acid dissociation NH3OH⁺ ⇌ NH2OH + H⁺ in water, ligand, in any protonation state: hydroxylamine
functional: PBE0-D3(BJ)/SMD//B3LYP-D4 with 12 explicit outer waters
remark: the method's mean absolute error on like measurements is 1.6 log units
pKa at 25 °C: 5.7

the aqueous equilibrium [MnCl2(H2O)4] ⇌ [MnCl2(OH)(H2O)]⁻ + 2 H2O + H⁺
functional: ωB97M-V/SMD//B3LYP-D4 with no outer waters and a literature proton hydration energy
remark: this method missed its lab check; the method's mean absolute error on like measurements is 4.1 log units
pKa at 25 °C: 9.2
standard Gibbs energy of reaction at 25 °C: 52.5 kJ/mol

the aqueous equilibrium [NbOF3(OH)(H2O)]⁻ ⇌ [NbOF3(OH)2]²⁻ + H⁺
functional: ωB97M-V/SMD//B3LYP-D4 with 12 explicit outer waters plus a DLPNO-CCSD(T) correction found without them
remark: the same calculation in ωB97M-V/SMD missed its lab check; the method's mean absolute error on like measurements is 1.9 log units
pKa at 25 °C: 7.3

reaction [Cu(OH)(H2O)](aq) ⇌ [Cu(OH)2]⁻(aq) + H⁺(aq)
functional: LC-ωPBE-D3(BJ)/SMD//B3LYP-D4 with no outer waters and a literature proton hydration energy
remark: the same calculation in ωB97M-V/SMD missed its lab check; the method's mean absolute error on like measurements is 4.1 log units
pKa at 25 °C: 11.0

solution equilibrium C8H6O4 ⇄ C8H5O4⁻ + H⁺ (solvent: water), ligand, in any protonation state: phthalate
functional: LC-ωPBE-D3(BJ)/SMD//B3LYP-D4 with no outer waters and a literature proton hydration energy
remark: the same calculation in ωB97M-V/SMD missed its lab check; the method's mean absolute error on like measurements is 3.8 log units
pKa at 25 °C: 6.1

H⁺ release from aqueous [In(C6H6O7)(H2O)4]⁺ to form dissolved [In(C6H5O7)(H2O)4], ligand, in any protonation state: citrate
functional: PBE0-D3(BJ)/SMD//B3LYP-D4 with 12 explicit outer waters
remark: the same calculation in ωB97M-V/SMD missed its lab check; the method's mean absolute error on like measurements is 2.2 log units
pKa at 25 °C: -0.8

reaction [Ga(NH3)(H2O)5]³⁺ ⇌ [Ga(NH3)(OH)(H2O)4]²⁺ + H⁺ in aqueous solution
functional: ωB97M-V/SMD//B3LYP-D4 with 12 explicit outer waters
remark: this method missed its lab check; the method's mean absolute error on like measurements is 1.6 log units
pKa at 25 °C: 2.9
standard Gibbs energy of reaction at 25 °C: 16.4 kJ/mol

ionization of [Pd(C3H4N2)(H2O)3]²⁺ in water to H⁺ and the conjugate base [Pd(C3H4N2)(OH)(H2O)2]⁺, ligand, in any protonation state: imidazole
functional: DLPNO-CCSD(T)/CBS//B3LYP-D4 plus ωB97M-V/SMD solvation with no outer waters and a literature proton hydration energy
remark: the same calculation in ωB97M-V/SMD missed its lab check; the method's mean absolute error on like measurements is 4.4 log units
pKa at 25 °C: -0.7

aqueous-phase reaction MnF2(H2O)4 → MnF2(OH)(H2O)⁻ + 2 H2O + H⁺
functional: LC-ωPBE-D3(BJ)/SMD//B3LYP-D4 with no outer waters and a literature proton hydration energy
remark: the same calculation in ωB97M-V/SMD missed its lab check; the method's mean absolute error on like measurements is 4.1 log units
pKa at 25 °C: 11.0

H⁺ release from aqueous [Mn(H2PO4)(H2O)5]⁺ to form dissolved [Mn(HPO4)(H2O)5], ligand, in any protonation state: phosphate
functional: ωB97M-V/C-PCM//B3LYP-D4 with no outer waters and a literature proton hydration energy
remark: the same calculation in ωB97M-V/SMD missed its lab check
pKa at 25 °C: 6.4

aqueous equilibrium [RuF5(H2O)]²⁻ ⇌ [RuF5(OH)]³⁻ + H⁺
functional: r2SCAN-D4/SMD//B3LYP-D4 with no outer waters and a literature proton hydration energy
remark: the same calculation in ωB97M-V/SMD missed its lab check; the method's mean absolute error on like measurements is 4.0 log units
pKa at 25 °C: 14.8

the aqueous equilibrium C2H8NO⁺ ⇌ C2H7NO + H⁺, ligand, in any protonation state: ethanolamine
functional: PBE0-D3(BJ)/SMD//B3LYP-D4 with no outer waters and a literature proton hydration energy
remark: the same calculation in ωB97M-V/SMD missed its lab check; the method's mean absolute error on like measurements is 3.8 log units
pKa at 25 °C: 10.0

H⁺ release from aqueous [Rh(OH)2(H2O)4]⁺ to form dissolved [Rh(OH)3(H2O)3]
functional: ωB97M-V/SMD//B3LYP-D4 with no outer waters and a literature proton hydration energy
remark: this method missed its lab check; the method's mean absolute error on like measurements is 4.1 log units
pKa at 25 °C: 4.8
standard Gibbs energy of reaction at 25 °C: 27.2 kJ/mol

the aqueous equilibrium [NbO(C2H3O2)(OH)2(H2O)] + H2O ⇌ [NbO(C2H3O2)(OH)3(H2O)]⁻ + H⁺, ligand, in any protonation state: acetate
functional: LC-ωPBE-D3(BJ)/SMD//B3LYP-D4 with no outer waters and a literature proton hydration energy
remark: the same calculation in ωB97M-V/SMD missed its lab check; the method's mean absolute error on like measurements is 4.1 log units
pKa at 25 °C: 7.1

solution equilibrium C5H2F6O2 ⇄ C5HF6O2⁻ + H⁺ (solvent: water), ligand, in any protonation state: hexafluoroacetylacetonate
functional: r2SCAN-D4/SMD//B3LYP-D4 with 12 explicit outer waters
remark: the method's mean absolute error on like measurements is 2.0 log units
pKa at 25 °C: -3.8

dissociation of [Cu(NH3)2(H2O)4]²⁺ into [Cu(NH3)2(OH)(H2O)2]⁺, H2O and H⁺ in water
functional: LC-ωPBE-D3(BJ)/SMD//B3LYP-D4 with no outer waters and a literature proton hydration energy
remark: the same calculation in ωB97M-V/SMD missed its lab check; the method's mean absolute error on like measurements is 4.1 log units
pKa at 25 °C: 7.6